First-principles data

CmZr2F12 (space group C2/m) by r2SCAN => DOS at the Fermi level 0.35 per eV per atom
Ca6MgZn (space group I4/mmm) by r2SCAN => DOS at the Fermi level 0.94 per eV per atom
RuPb3O7 (space group Cmmm) by r2SCAN => DOS at the Fermi level 0.17 per eV per atom
Zn13Ti (space group C2/m) by r2SCAN => DOS at the Fermi level 0.32 per eV per atom
ZnRu2Hf3 (space group P4/mmm) by r2SCAN => DOS at the Fermi level 0.14 per eV per atom
Ga2IrSr (space group Pmmn) by r2SCAN => DOS at the Fermi level 0.48 per eV per atom
Co3Ti7 (space group P63mc) by r2SCAN => DOS at the Fermi level 0.97 per eV per atom
Ga2Sc4O (space group I4/mmm) by r2SCAN => DOS at the Fermi level 0.21 per eV per atom
W6AlSi (space group Pm-3) by r2SCAN => DOS at the Fermi level 0.43 per eV per atom
Ga3Pt4Ca2Ge (space group P-4m2) by r2SCAN => DOS at the Fermi level 0.45 per eV per atom
GaPd3La (space group Imma) by r2SCAN => DOS at the Fermi level 0.42 per eV per atom
Au2AgSiTe4 (space group I-42m) by r2SCAN+rVV10 => DOS at the Fermi level 0.61 per eV per atom
Ti2FeIr2AuAl2 (space group P-4m2) by r2SCAN => DOS at the Fermi level 0.46 per eV per atom
Sc5SiSe5 (space group C2/m) by r2SCAN => DOS at the Fermi level 0.23 per eV per atom
Au4Ti (space group I4/m) by r2SCAN => DOS at the Fermi level 0.38 per eV per atom
Ti2MnMg2S6 (space group C2/m) by r2SCAN => DOS at the Fermi level 0.26 per eV per atom